SrBi2ZrO6 in R3, No. 146; r²SCAN+D3(BJ)-ATM; static permittivity 35.7
Ba6TiO8 in Fm-3m, No. 225; GGA-PBEsol; static permittivity 68.4
RbMgH2F in P4/mmm, No. 123, +2.25% uniaxial deformation along [110], cell otherwise fixed; r²SCAN; static permittivity 8.6
Ca2SnP2 in Cmc21, No. 36; GGA-PBEsol (remark: doubtful); static permittivity 26.4
wurtzite MgTe in P63mc, +3% shear strain between [11-20] and [1-100]; r²SCAN; static permittivity 7.3; vs observed: unstrained MgTe (β, wurtzite, P63mc): static permittivity 6.1
CaTiO3 in R3c, No. 161; GGA-PBEsol; static permittivity 52.9; vs observed: CaTiO3 (Pnma): static permittivity 162 (ceramic, 293 K, at 1 MHz)
BiSeO in I4/mmm, No. 139; GGA-PBEsol (remark: doubtful); static permittivity 54.1
Mg2CuGaSe4 in I-42m, No. 121, +2.4% uniaxial deformation along [110], cell otherwise fixed; r²SCAN; static permittivity 8.8
Rb2AuH5 in I4mm, on the lattice of Cs2AuH5; r²SCAN; static permittivity 7.4
Sr2ZrTiO6 in C2/m, +1.6% biaxial strain in the (001) plane; GGA-PBEsol; static permittivity 125.3
Cd2Zn4S2TeSe3 in C2, No. 5, at the lattice parameters of Mg2Zn4S2TeSe3; r²SCAN; static permittivity 9.4
MgCdZn3S5 in R3m, -1% biaxial strain in the (0001) plane; GGA-PBEsol; static permittivity 8.6
defect chalcopyrite CdAl2Se4 in I-4, No. 82; r²SCAN; static permittivity 8.4
LaZrPO6 in P312, No. 149; GGA-PBEsol; static permittivity 23.4
Cs2Na2Mg4SbAs3 in I4mm, No. 107, -3.6% (001) biaxial strain; r²SCAN; static permittivity 10.8
Ba2Ga2O5 in C2/m; r²SCAN; static permittivity 19.0
NaLi2BiBr6 in R-3, No. 148, +1.5% (0001) biaxial strain; r²SCAN; static permittivity 12.6
Na2HgSe2 in I4/mmm, No. 139; r²SCAN+D3(BJ); static permittivity 6.9
Al2Se5 in I4/m, No. 87, -1% strain applied along the [100] axis; r²SCAN; static permittivity 22.4
MoO3 in P63, No. 173, under biaxial strain of +2.4% in the (10-10) plane, other dimensions fixed; GGA-PBEsol; static permittivity 15.5; vs observed: unstrained MoO3 (phase not stated): static permittivity 12 (77 K, at 10 kHz)
Pb2HfTiO6 in R3, on the lattice of Pb2HfZrO6; r²SCAN; static permittivity 22.4
Al4PAs3 in P3m1; GGA-PBEsol; static permittivity 11.3
ZrS2 in Pbca; GGA-PBEsol (remark: doubtful); static permittivity 27.1; vs observed: ZrS2 (P-3m1): static permittivity 34.5 (in the basal plane, infrared reflectivity)
NaLiMg2B2N4 in C222, No. 21; BLYP; static permittivity 5.7